Computed values

MgRu in C2, no. 5 | r²SCAN | crystallographic density D_x: 6.56 g/cm³ | energy relative to competing phases: 55 meV atom⁻¹ | cohesive energy E_c: 4.06 eV/atom | Fermi-level density of states: 0.55 per eV per atom
Fe3V2O8 in Cmc21, no. 36 | r²SCAN+U | crystallographic density D_x: 4.68 g/cm³
NaFeMoO5 in P3m1, no. 156 | r²SCAN+U | maximum on-site magnetic moment: 3.86 μ_B
Rh2OS2 in P3221, no. 154 | r²SCAN+rVV10 | crystallographic density D_x: 6.92 g/cm³ | energy relative to competing phases: 9 meV atom⁻¹ | cohesive energy E_c: 4.88 eV/atom
LaTa4O12 in Im-3m, no. 229 | r²SCAN | heat of formation: -3.07 eV/atom
FeGaB in R-3m, no. 166 | r²SCAN | crystallographic density D_x: 6.72 g/cm³ | energy relative to competing phases: 77 meV atom⁻¹ | cohesive energy E_c: 4.66 eV/atom | Fermi-level density of states: 0.25 per eV per atom
Ti3Sn8 in Pmmm | r²SCAN | heat of formation: 0.06 eV/atom
YbSc2S4 in Pnma, (001) surface | r²SCAN | surface formation energy: 0.56 J/m²